Compound  Case  Functional  Hirshfeld atomic spin population of the lone hydrogen atom on the central iron  sum of Hirshfeld spin populations on C and O of the carbonyl ligand
gaseous FeCpH(CO)  name: carbonyl(cyclopentadienyl)hydridoiron  ωB97X-D3(BJ)  -0.04  -0.02